Relaxed structures from a DFT study of the ligand transfer F* + SiCl3(CH3) → Cl* + SiFCl2(CH3), which hands Cl to the added Zr atom (originally bonded to 6 F) on β-ZrF4(100) with one added ZrF4 unit

They can include metastable forms and reference structures, such as a clean host or a free molecule. Learned potentials proposed many of the starting structures, and made any amorphous part.

A slab (CCl3F132H3SiZr33), relaxed in r2SCAN+rVV10 with the first 54 atoms held:
173
Lattice="12.5928 0 0 3.1541 12.1914 0 0 0 32.5" pbc="T T F"
F 8.293 0.229 6.013
F 3.203 1.425 6
F 3.574 6.325 6.014
F 11.076 7.521 6
F 10.513 4.226 6.604
F 6.764 6.041 6.618
F 5.794 10.322 6.604
F 14.638 12.137 6.617
F 1.495 4.386 6.896
F 9.369 10.482 6.896
F 5.878 0.895 7.079
F 13.751 6.991 7.079
F 4.005 3.724 7.285
F 11.879 9.819 7.285
Zr 4.113 1.719 7.613
Zr 2.83 5.574 7.57
Zr 11.987 7.815 7.613
Zr 10.704 11.67 7.57
F 10.845 2.102 8.087
F 6.126 8.197 8.088
F 8.74 5.354 8.188
F 4.021 11.45 8.188
F 11.486 5.972 8.32
F 6.767 12.068 8.32
F 4.787 5.819 8.4
F 12.66 11.915 8.4
Zr 11.532 0.152 8.48
Zr 10.416 4.125 8.471
Zr 6.812 6.248 8.48
Zr 5.697 10.221 8.471
F 7.436 0.999 9.049
F 2.662 2.151 9
F 2.717 7.094 9.049
F 10.536 8.247 9.001
F 0.376 1.393 9.327
F 5.309 2.244 9.284
F 8.855 3.015 9.265
F 12.305 3.808 9.312
F 6.688 4.335 9.289
F 8.249 7.488 9.327
F 13.182 8.34 9.285
F 4.135 9.111 9.265
F 7.586 9.904 9.312
F 14.561 10.431 9.289
F 2.225 4.56 9.396
F 10.1 10.656 9.396
F 10.72 0.757 10.428
Zr 7.088 2.545 10.386
Zr 1.327 2.974 10.4
F 10.132 5.055 10.414
F 6.001 6.853 10.428
Zr 2.369 8.641 10.386
Zr 9.201 9.069 10.4
F 5.413 11.15 10.414
F 14.065 7.053 11.43
F 9.707 7.296 11.445
F 11.015 9.42 11.418
F 6.19 0.982 11.458
F 1.843 1.196 11.457
F 8.639 1.627 11.485
F 3.097 3.365 11.493
F 5.615 3.499 11.546
F 8.034 4.032 11.466
F 3.926 7.741 11.51
F 3.321 10.142 11.473
F 8.662 10.733 11.538
F 12.289 2.458 11.564
F 13.414 4.636 11.563
F 7.551 8.553 11.557
F 13.519 9.579 11.572
F 12.231 0.101 12.35
Zr 9.381 5.385 12.332
F 7.485 6.172 12.322
Zr 10.609 1.469 12.363
F 10.299 3.484 12.364
Zr 5.892 7.559 12.372
F 5.584 9.597 12.418
Zr 4.671 11.488 12.35
F 5.084 5.702 12.816
F 11.39 5.68 12.776
F 6.677 11.81 12.772
F 13.01 11.782 12.766
F 10.594 11.334 12.944
Zr 12.151 9.93 13.119
F 4.633 1.793 13.198
Zr 4.303 3.806 13.174
F 2.683 5.182 13.226
Zr 13.392 5.997 13.18
F 12.445 7.892 13.172
Zr 8.696 12.087 13.172
F 2.217 7.456 13.837
F 9.363 6.745 13.924
F 10.459 9.038 13.893
F 1.494 0.61 13.994
F 9.288 1.798 13.967
F 2.614 2.796 13.972
F 6.279 3.618 14.028
F 13.051 4.038 14.049
F 8.666 4.338 14.018
F 4.638 7.949 14.044
F 7.13 7.914 14.046
F 8.362 10.198 14.039
F 6.915 1.193 14.082
F 11.798 1.852 14.083
F 3.868 10.405 14.065
F 13.968 9.759 14.169
F 11.857 10.916 15.035
F 4.87 0.212 15.15
Zr 0.974 2.312 15.13
Zr 7.852 2.752 15.148
F 4.195 4.426 15.129
F 12.853 6.283 15.119
Zr 8.892 8.393 15.102
Zr 3.058 8.796 15.115
F 10.698 7.605 15.873
F 9.634 3.16 16.124
F 3.541 6.908 16.066
F 0.194 0.695 16.235
F 2.648 1.419 16.225
F 1.925 3.811 16.229
F 14.071 8.188 16.25
F 8.284 0.967 16.271
F 6.096 2.29 16.28
F 7.337 9.167 16.255
F 9.719 9.961 16.256
F 7.468 4.344 16.433
F 8.297 6.873 16.377
F 15.066 10.42 16.43
F 12.174 3.091 16.499
F 4.651 9.168 16.473
Zr 3.355 5.107 17.048
F 12.176 9.413 16.984
Zr 11.195 11.198 16.978
Zr 4.538 1.182 17.054
F 5.421 5.497 17.131
Zr 12.387 7.256 17.153
F 6.853 11.46 17.244
F 6.29 0.007 17.437
F 11.474 5.437 17.363
F 14.075 5.921 17.363
F 4.056 3.167 17.469
F 13.098 11.769 17.636
Zr 6.081 9.692 17.906
Zr 15.167 11.823 17.897
Zr 10.712 3.484 17.988
Zr 7.313 5.808 17.953
F 6.226 7.626 18.027
F 4.514 11.233 18.018
F 9.159 4.871 18.232
F 10.651 7.841 18.312
F 11.78 1.533 18.468
F 9.335 2.298 18.6
F 13.101 7.725 18.84
F 7.964 9.633 18.8
F 10.71 10.387 18.779
F 4.396 1.074 18.929
F 3.503 5.354 18.904
F 8.378 7.086 19.191
F 6.675 4.833 19.435
F 11.519 3.968 19.626
F 14.937 10.982 19.559
F 5.453 9.52 19.675
Zr 9.612 8.754 19.852
F 10.533 7.569 21.003
F 9.669 10.189 21.083
H 7.928 4.821 21.432
H 9.605 5.436 21.432
Cl 7.506 8.203 21.727
C 8.741 5.201 22.052
H 9.024 4.428 22.769
Si 8.179 6.664 22.998
Cl 6.54 6.237 24.116
Cl 9.616 7.463 24.177

A slab (CCl3F132H3SiZr33), relaxed in r2SCAN+rVV10 with the first 54 atoms held:
173
Lattice="12.5928 0 0 3.1541 12.1914 0 0 0 32.5" pbc="T T F"
F 8.293 0.229 6.013
F 3.203 1.425 6
F 3.574 6.325 6.014
F 11.076 7.521 6
F 10.513 4.226 6.604
F 6.764 6.041 6.618
F 5.794 10.322 6.604
F 14.638 12.137 6.617
F 1.495 4.386 6.896
F 9.369 10.482 6.896
F 5.878 0.895 7.079
F 13.751 6.991 7.079
F 4.005 3.724 7.285
F 11.879 9.819 7.285
Zr 4.113 1.719 7.613
Zr 2.83 5.574 7.57
Zr 11.987 7.815 7.613
Zr 10.704 11.67 7.57
F 10.845 2.102 8.087
F 6.126 8.197 8.088
F 8.74 5.354 8.188
F 4.021 11.45 8.188
F 11.486 5.972 8.32
F 6.767 12.068 8.32
F 4.787 5.819 8.4
F 12.66 11.915 8.4
Zr 11.532 0.152 8.48
Zr 10.416 4.125 8.471
Zr 6.812 6.248 8.48
Zr 5.697 10.221 8.471
F 7.436 0.999 9.049
F 2.662 2.151 9
F 2.717 7.094 9.049
F 10.536 8.247 9.001
F 0.376 1.393 9.327
F 5.309 2.244 9.284
F 8.855 3.015 9.265
F 12.305 3.808 9.312
F 6.688 4.335 9.289
F 8.249 7.488 9.327
F 13.182 8.34 9.285
F 4.135 9.111 9.265
F 7.586 9.904 9.312
F 14.561 10.431 9.289
F 2.225 4.56 9.396
F 10.1 10.656 9.396
F 10.72 0.757 10.428
Zr 7.088 2.545 10.386
Zr 1.327 2.974 10.4
F 10.132 5.055 10.414
F 6.001 6.853 10.428
Zr 2.369 8.641 10.386
Zr 9.201 9.069 10.4
F 5.413 11.15 10.414
F 14.074 7.049 11.43
F 9.707 7.297 11.447
F 10.997 9.426 11.445
F 6.194 0.983 11.464
F 1.841 1.194 11.457
F 8.641 1.627 11.483
F 3.102 3.358 11.485
F 5.615 3.494 11.547
F 8.035 4.029 11.469
F 3.926 7.742 11.51
F 3.318 10.14 11.478
F 8.667 10.746 11.526
F 12.288 2.456 11.565
F 13.413 4.631 11.568
F 7.552 8.558 11.555
F 13.51 9.586 11.556
Zr 9.383 5.387 12.333
F 7.492 6.173 12.312
F 12.227 0.098 12.356
Zr 10.608 1.469 12.363
F 10.301 3.486 12.369
Zr 5.892 7.558 12.369
F 5.582 9.593 12.415
Zr 4.671 11.486 12.35
F 5.086 5.7 12.808
F 11.393 5.683 12.761
F 6.676 11.806 12.778
F 12.998 11.787 12.762
F 10.589 11.317 12.996
F 12.462 7.895 13.142
Zr 12.163 9.929 13.131
F 4.628 1.791 13.215
Zr 4.301 3.805 13.169
F 2.684 5.179 13.207
Zr 13.391 5.997 13.18
Zr 8.697 12.084 13.173
F 9.381 6.75 13.936
F 2.218 7.43 13.859
F 1.492 0.61 13.991
F 9.291 1.802 13.967
F 2.604 2.802 13.96
F 6.274 3.634 14.029
F 8.662 4.346 14.02
F 4.634 7.942 14.044
F 7.126 7.891 14.034
F 10.514 9.014 13.967
F 8.374 10.163 13.99
F 6.916 1.212 14.063
F 11.803 1.854 14.084
F 13.056 4.057 14.074
F 14.007 9.764 14.127
F 3.889 10.407 14.073
Zr 0.977 2.304 15.132
Zr 7.847 2.758 15.146
F 4.184 4.441 15.122
F 12.769 6.321 15.103
Zr 8.875 8.397 15.104
Zr 3.066 8.798 15.116
F 11.914 10.893 15.068
F 4.899 0.176 15.154
F 10.609 7.62 16.017
F 9.638 3.159 16.115
F 3.536 6.929 16.101
F 2.67 1.409 16.196
F 1.938 3.778 16.242
F 14.025 8.209 16.186
F 7.292 9.194 16.183
F 9.692 10.014 16.224
F 0.224 0.684 16.256
F 8.276 0.964 16.262
F 6.083 2.295 16.257
F 8.227 6.886 16.369
F 15.05 10.414 16.432
F 12.172 3.078 16.494
F 7.474 4.332 16.456
F 4.645 9.182 16.476
Zr 3.357 5.099 17.043
Zr 11.177 11.202 16.988
Zr 4.54 1.182 17.057
F 5.414 5.473 17.149
Zr 12.404 7.249 17.149
F 12.119 9.393 17.053
F 14.061 5.892 17.283
F 6.845 11.468 17.255
F 11.503 5.422 17.351
F 6.292 0.044 17.454
F 4.062 3.168 17.473
F 13.083 11.751 17.652
Zr 6.109 9.682 17.899
Zr 15.161 11.811 17.904
Zr 10.705 3.494 17.976
Zr 7.306 5.807 17.974
F 6.187 7.617 18.003
F 4.496 11.186 18.058
F 9.187 4.931 18.218
F 11.732 1.523 18.446
F 10.822 7.704 18.538
F 9.303 2.35 18.604
F 8.06 9.545 18.617
F 13.325 7.74 18.744
F 10.62 10.421 18.784
F 4.375 1.088 18.93
F 3.446 5.36 18.905
F 8.315 7.137 19.219
F 6.693 4.805 19.437
F 11.585 3.949 19.589
F 14.915 11.025 19.591
F 5.623 9.545 19.713
Zr 9.598 8.733 19.883
H 13.063 6.072 20.455
Cl 12.128 9.443 20.997
F 9.022 10.108 21.04
F 9.805 7.49 21.295
C 12.76 6.25 21.485
H 11.689 6.078 21.59
Cl 2.564 8.377 21.622
Si 13.215 7.941 22.005
H 13.293 5.547 22.129
Cl 12.825 8.254 23.972

A slab (CCl3F132H3SiZr33), relaxed in r2SCAN+rVV10 with the first 54 atoms held:
173
Lattice="12.5928 0 0 3.1541 12.1914 0 0 0 32.5" pbc="T T F"
F 8.293 0.229 6.013
F 3.203 1.425 6
F 3.574 6.325 6.014
F 11.076 7.521 6
F 10.513 4.226 6.604
F 6.764 6.041 6.618
F 5.794 10.322 6.604
F 14.638 12.137 6.617
F 1.495 4.386 6.896
F 9.369 10.482 6.896
F 5.878 0.895 7.079
F 13.751 6.991 7.079
F 4.005 3.724 7.285
F 11.879 9.819 7.285
Zr 4.113 1.719 7.613
Zr 2.83 5.574 7.57
Zr 11.987 7.815 7.613
Zr 10.704 11.67 7.57
F 10.845 2.102 8.087
F 6.126 8.197 8.088
F 8.74 5.354 8.188
F 4.021 11.45 8.188
F 11.486 5.972 8.32
F 6.767 12.068 8.32
F 4.787 5.819 8.4
F 12.66 11.915 8.4
Zr 11.532 0.152 8.48
Zr 10.416 4.125 8.471
Zr 6.812 6.248 8.48
Zr 5.697 10.221 8.471
F 7.436 0.999 9.049
F 2.662 2.151 9
F 2.717 7.094 9.049
F 10.536 8.247 9.001
F 0.376 1.393 9.327
F 5.309 2.244 9.284
F 8.855 3.015 9.265
F 12.305 3.808 9.312
F 6.688 4.335 9.289
F 8.249 7.488 9.327
F 13.182 8.34 9.285
F 4.135 9.111 9.265
F 7.586 9.904 9.312
F 14.561 10.431 9.289
F 2.225 4.56 9.396
F 10.1 10.656 9.396
F 10.72 0.757 10.428
Zr 7.088 2.545 10.386
Zr 1.327 2.974 10.4
F 10.132 5.055 10.414
F 6.001 6.853 10.428
Zr 2.369 8.641 10.386
Zr 9.201 9.069 10.4
F 5.413 11.15 10.414
F 14.053 7.056 11.427
F 11.03 9.438 11.399
F 6.189 0.979 11.452
F 1.844 1.196 11.456
F 8.639 1.622 11.486
F 3.098 3.366 11.493
F 8.039 4.025 11.466
F 9.711 7.304 11.458
F 3.922 7.736 11.509
F 7.546 8.557 11.548
F 3.323 10.138 11.476
F 8.678 10.729 11.546
F 12.29 2.455 11.566
F 5.621 3.499 11.554
F 13.411 4.636 11.556
F 13.519 9.576 11.576
F 12.231 0.096 12.347
Zr 9.382 5.383 12.331
F 7.491 6.168 12.296
Zr 10.609 1.465 12.366
F 10.304 3.482 12.365
Zr 5.89 7.559 12.368
F 5.584 9.597 12.42
Zr 4.673 11.488 12.351
F 5.089 5.704 12.819
F 11.389 5.683 12.775
F 6.681 11.813 12.768
F 13.007 11.779 12.783
F 10.601 11.349 12.975
Zr 12.142 9.924 13.117
F 4.627 1.796 13.193
Zr 4.303 3.81 13.177
F 2.686 5.186 13.215
Zr 13.394 5.993 13.172
F 12.437 7.893 13.197
Zr 8.698 12.097 13.173
F 2.217 7.46 13.823
F 10.398 9.034 13.806
F 1.501 0.612 13.991
F 9.291 1.798 13.973
F 2.619 2.804 13.975
F 13.052 4.023 14.034
F 8.658 4.322 14.007
F 9.353 6.712 13.953
F 7.145 7.884 14.018
F 4.639 7.953 14.048
F 8.35 10.223 14.045
F 6.914 1.231 14.06
F 11.8 1.837 14.085
F 6.262 3.631 14.052
F 13.974 9.768 14.149
F 3.872 10.407 14.071
Zr 0.978 2.311 15.13
F 4.184 4.442 15.133
F 12.889 6.253 15.112
Zr 8.89 8.4 15.084
Zr 3.042 8.799 15.107
F 11.843 10.827 15.08
F 4.911 0.241 15.161
Zr 7.851 2.757 15.153
F 10.774 7.671 15.778
F 9.622 3.135 16.136
F 3.511 6.913 16.065
F 7.252 9.179 16.115
F 0.22 0.686 16.242
F 8.27 0.917 16.245
F 2.668 1.437 16.215
F 1.917 3.818 16.237
F 14.022 8.21 16.226
F 6.133 2.306 16.326
F 9.702 9.954 16.271
F 7.496 4.406 16.407
F 15.034 10.431 16.416
F 12.166 3.065 16.487
F 8.365 6.955 16.466
F 4.608 9.152 16.488
Zr 11.179 11.182 17.014
Zr 4.546 1.198 17.064
Zr 3.353 5.113 17.052
F 5.424 5.506 17.146
Zr 12.366 7.233 17.131
F 12.147 9.415 17.123
F 11.475 5.401 17.247
F 6.845 11.484 17.202
F 14.079 5.932 17.373
F 6.294 0.003 17.483
F 4.062 3.177 17.473
F 13.072 11.77 17.669
Zr 6.11 9.698 17.843
Zr 15.164 11.818 17.891
Zr 10.718 3.5 17.982
Zr 7.319 5.805 17.979
F 6.257 7.624 18.007
F 4.504 11.217 18.007
F 9.208 4.951 18.217
F 10.566 7.703 18.208
F 11.741 1.522 18.456
F 8.056 9.557 18.495
F 9.317 2.366 18.632
F 4.374 1.07 18.932
F 3.507 5.364 18.911
F 13.02 7.662 18.853
F 10.631 10.364 18.884
F 6.755 4.643 19.333
F 8.319 7.078 19.404
F 11.641 4 19.548
F 14.93 10.944 19.538
F 5.608 9.575 19.651
Zr 9.582 8.702 19.774
H 3.218 8.429 20.081
H 2.494 6.924 20.683
C 2.844 7.916 20.968
F 10.823 7.933 20.957
F 8.708 9.722 21.1
H 14.594 8.485 21.363
Cl 5.787 6.774 21.456
Si 4.174 7.786 22.226
Cl 4.807 9.617 22.85
Cl 3.526 6.743 23.852

A slab (ClF131Zr33), relaxed in r2SCAN+rVV10 with the first 54 atoms held:
165
Lattice="12.5928 0 0 3.1541 12.1914 0 0 0 32.5" pbc="T T F"
F 8.293 0.229 6.013
F 3.203 1.425 6
F 3.574 6.325 6.014
F 11.076 7.521 6
F 10.513 4.226 6.604
F 6.764 6.041 6.618
F 5.794 10.322 6.604
F 14.638 12.137 6.618
F 1.495 4.386 6.896
F 9.369 10.482 6.896
F 5.878 0.895 7.079
F 13.751 6.991 7.079
F 4.005 3.724 7.285
F 11.879 9.819 7.285
Zr 4.113 1.719 7.613
Zr 2.83 5.574 7.57
Zr 11.987 7.815 7.613
Zr 10.704 11.67 7.57
F 10.845 2.102 8.087
F 6.126 8.197 8.088
F 8.74 5.354 8.188
F 4.021 11.45 8.188
F 11.486 5.972 8.32
F 6.767 12.068 8.32
F 4.787 5.819 8.4
F 12.66 11.915 8.4
Zr 11.532 0.152 8.48
Zr 10.416 4.125 8.471
Zr 6.812 6.248 8.48
Zr 5.697 10.221 8.471
F 7.436 0.999 9.049
F 2.662 2.151 9
F 2.717 7.094 9.049
F 10.536 8.247 9.001
F 0.376 1.393 9.327
F 5.309 2.244 9.284
F 8.855 3.015 9.265
F 12.305 3.808 9.312
F 6.688 4.335 9.289
F 8.249 7.488 9.327
F 13.182 8.34 9.285
F 4.135 9.111 9.265
F 7.586 9.904 9.312
F 14.561 10.431 9.289
F 2.225 4.56 9.396
F 10.1 10.656 9.396
F 10.72 0.757 10.428
Zr 7.088 2.545 10.386
Zr 1.327 2.974 10.4
F 10.132 5.055 10.414
F 6.001 6.853 10.428
Zr 2.369 8.641 10.386
Zr 9.201 9.069 10.4
F 5.413 11.15 10.414
F 14.1 7.039 11.434
F 9.704 7.287 11.421
F 6.198 0.977 11.467
F 1.834 1.189 11.46
F 8.638 1.637 11.484
F 3.105 3.344 11.479
F 5.612 3.485 11.544
F 8.024 4.048 11.467
F 3.928 7.752 11.511
F 7.55 8.562 11.54
F 10.965 9.421 11.495
F 13.499 9.59 11.541
F 3.309 10.152 11.478
F 8.666 10.754 11.525
F 12.283 2.454 11.557
F 13.415 4.619 11.586
Zr 9.387 5.393 12.331
F 12.217 0.098 12.384
Zr 10.609 1.47 12.361
F 10.289 3.485 12.363
F 7.496 6.191 12.36
Zr 5.893 7.563 12.37
F 5.571 9.595 12.4
Zr 4.668 11.486 12.354
F 12.979 11.787 12.739
F 5.085 5.698 12.79
F 11.399 5.668 12.75
F 6.676 11.791 12.798
F 12.475 7.889 13.077
Zr 12.18 9.921 13.149
F 10.581 11.276 13.058
F 4.627 1.789 13.23
Zr 4.299 3.806 13.159
F 2.687 5.179 13.183
Zr 13.388 6.004 13.195
Zr 8.699 12.074 13.172
F 9.441 6.806 13.893
F 2.21 7.399 13.907
F 1.489 0.618 13.992
F 6.93 1.215 14.028
F 9.306 1.799 13.968
F 2.593 2.811 13.96
F 6.28 3.65 14.017
F 8.668 4.369 14.031
F 4.625 7.929 14.043
F 7.108 7.999 14.015
F 8.42 10.122 13.988
F 11.818 1.904 14.071
F 13.075 4.115 14.138
F 10.64 8.979 14.14
F 14.048 9.753 14.097
F 3.913 10.405 14.083
F 4.906 0.136 15.145
Zr 0.977 2.308 15.144
Zr 7.847 2.758 15.127
F 4.176 4.461 15.105
F 12.659 6.409 15.107
Zr 8.873 8.372 15.13
Zr 3.083 8.799 15.131
F 12.009 10.93 15.079
F 7.982 6.682 15.983
F 9.644 3.179 16.096
F 3.547 6.971 16.144
F 0.193 0.695 16.24
F 8.281 0.984 16.25
F 2.669 1.375 16.193
F 6.042 2.253 16.172
F 14.009 8.238 16.163
F 9.695 10.09 16.18
F 1.965 3.739 16.28
F 10.417 7.584 16.272
F 7.436 9.095 16.421
F 15.085 10.407 16.442
F 12.178 3.095 16.508
F 7.435 4.214 16.529
F 4.711 9.21 16.471
Zr 4.535 1.161 17.042
Zr 3.38 5.097 17.035
F 12.052 9.355 17.036
Zr 11.181 11.225 16.954
F 5.426 5.522 17.088
F 14.073 5.889 17.211
Zr 12.438 7.257 17.193
F 6.881 11.417 17.233
F 11.527 5.444 17.423
F 6.31 0.085 17.466
F 4.106 3.167 17.455
F 13.09 11.723 17.648
Zr 7.34 5.863 17.843
Zr 15.164 11.818 17.908
Zr 10.695 3.494 17.981
Zr 6.07 9.697 17.983
F 4.524 11.258 18.022
F 6.162 7.644 18.126
F 9.177 4.926 18.2
F 8.605 7.4 18.359
F 11.734 1.522 18.454
F 9.297 2.325 18.569
F 13.475 7.792 18.683
F 10.585 10.428 18.725
F 4.328 1.062 18.914
F 3.467 5.346 18.89
F 11.031 7.681 18.871
F 7.944 9.789 19.033
F 6.757 5.099 19.455
F 11.524 3.929 19.619
F 14.957 10.982 19.571
F 5.392 9.576 19.728
Zr 9.58 8.738 19.777
F 10.497 9.602 21.171
Cl 8.429 7.393 21.314

A slab (CCl3F132H3SiZr33), relaxed in r2SCAN+rVV10 with the first 54 atoms held:
173
Lattice="12.5928 0 0 3.1541 12.1914 0 0 0 32.5" pbc="T T F"
F 8.293 0.229 6.013
F 3.203 1.425 6
F 3.574 6.325 6.014
F 11.076 7.521 6
F 10.513 4.226 6.604
F 6.764 6.041 6.618
F 5.794 10.322 6.604
F 14.638 12.137 6.618
F 1.495 4.386 6.896
F 9.369 10.482 6.896
F 5.878 0.895 7.079
F 13.751 6.991 7.079
F 4.005 3.724 7.285
F 11.879 9.819 7.285
Zr 4.113 1.719 7.613
Zr 2.83 5.574 7.57
Zr 11.987 7.815 7.613
Zr 10.704 11.67 7.57
F 10.845 2.102 8.087
F 6.126 8.197 8.088
F 8.74 5.354 8.188
F 4.021 11.45 8.188
F 11.486 5.972 8.32
F 6.767 12.068 8.32
F 4.787 5.819 8.4
F 12.66 11.915 8.4
Zr 11.532 0.152 8.48
Zr 10.416 4.125 8.471
Zr 6.812 6.248 8.48
Zr 5.697 10.221 8.471
F 7.436 0.999 9.049
F 2.662 2.151 9
F 2.717 7.094 9.049
F 10.536 8.247 9.001
F 0.376 1.393 9.327
F 5.309 2.244 9.284
F 8.855 3.015 9.265
F 12.305 3.808 9.312
F 6.688 4.335 9.289
F 8.249 7.488 9.327
F 13.182 8.34 9.285
F 4.135 9.111 9.265
F 7.586 9.904 9.312
F 14.561 10.431 9.289
F 2.225 4.56 9.396
F 10.1 10.656 9.396
F 10.72 0.757 10.428
Zr 7.088 2.545 10.386
Zr 1.327 2.974 10.4
F 10.132 5.055 10.414
F 6.001 6.853 10.428
Zr 2.369 8.641 10.386
Zr 9.201 9.069 10.4
F 5.413 11.15 10.414
F 14.046 7.051 11.422
F 11.027 9.45 11.407
F 6.174 0.979 11.451
F 1.846 1.197 11.453
F 8.635 1.621 11.484
F 3.109 3.368 11.475
F 8.039 4.029 11.464
F 9.71 7.304 11.463
F 3.921 7.737 11.509
F 7.552 8.555 11.55
F 3.324 10.141 11.467
F 8.677 10.732 11.545
F 12.291 2.451 11.57
F 5.623 3.49 11.556
F 13.412 4.63 11.559
F 13.522 9.568 11.586
F 12.226 0.092 12.347
Zr 9.383 5.386 12.338
F 7.493 6.17 12.311
Zr 4.671 11.485 12.344
Zr 10.606 1.461 12.364
F 10.303 3.48 12.367
Zr 5.896 7.558 12.368
F 5.588 9.592 12.407
F 5.085 5.7 12.804
F 11.388 5.688 12.768
F 6.676 11.811 12.772
F 12.998 11.776 12.78
F 10.592 11.348 13.005
Zr 12.14 9.924 13.14
F 4.608 1.795 13.222
Zr 4.297 3.811 13.164
F 2.683 5.191 13.206
Zr 13.389 5.998 13.17
F 12.435 7.896 13.205
Zr 8.692 12.093 13.172
F 2.216 7.459 13.808
F 10.379 9.016 13.785
F 2.581 2.817 13.924
F 1.494 0.609 13.981
F 6.899 1.262 14.01
F 9.286 1.783 13.967
F 6.253 3.654 14.049
F 13.029 4.037 14.033
F 8.657 4.314 14.001
F 9.363 6.708 13.983
F 4.648 7.93 14.039
F 7.152 7.894 14.028
F 8.336 10.216 14.035
F 3.891 10.391 14.049
F 11.797 1.827 14.09
F 13.99 9.772 14.146
Zr 0.978 2.321 15.103
Zr 7.834 2.743 15.13
F 4.152 4.415 15.125
F 12.89 6.265 15.112
Zr 8.897 8.427 15.092
Zr 3.054 8.784 15.087
F 11.825 10.758 15.106
F 4.95 0.207 15.185
F 10.797 7.739 15.824
F 2.72 1.445 16.149
F 9.619 3.106 16.106
F 3.499 6.901 16.054
F 7.273 9.212 16.139
F 8.168 0.92 16.222
F 1.904 3.805 16.24
F 14.009 8.23 16.224
F 0.309 0.701 16.256
F 6.089 2.325 16.303
F 9.717 10.005 16.264
F 7.511 4.389 16.388
F 4.656 9.122 16.445
F 15.163 10.388 16.375
F 12.155 3.063 16.463
F 8.363 6.975 16.472
Zr 3.345 5.099 17.042
Zr 4.547 1.185 17.068
F 5.42 5.453 17.083
Zr 11.197 11.198 17.082
F 13.236 11.826 17.082
F 11.49 5.41 17.227
Zr 12.385 7.249 17.154
F 12.193 9.458 17.267
F 6.804 11.485 17.272
F 14.078 5.93 17.367
F 6.278 0.019 17.545
F 4.037 3.167 17.495
Zr 15.141 11.825 17.809
Zr 10.694 3.536 17.936
Zr 7.292 5.789 17.927
Zr 6.079 9.666 17.855
F 6.196 7.581 17.951
F 4.446 11.147 18.099
F 9.213 5.028 18.172
F 10.571 7.649 18.263
F 11.612 1.517 18.391
F 7.997 9.455 18.544
F 9.2 2.527 18.605
F 10.433 10.202 18.823
F 3.539 5.399 18.89
F 13.032 7.622 18.891
F 4.358 1.097 18.95
F 8.697 0.003 19.075
F 6.724 4.657 19.318
F 8.183 7.045 19.409
F 14.598 10.979 19.407
F 11.629 3.962 19.521
F 5.598 9.476 19.669
Zr 9.516 8.582 19.801
H 6.829 1.882 20.496
H 6.12 0.254 20.631
Si 8.546 0.191 20.712
C 6.903 0.917 21.002
F 8.776 9.781 21.073
Cl 10.094 1.333 21.314
Cl 10.658 7.261 21.369
Cl 11.965 10.521 21.468
H 6.746 1.071 22.071
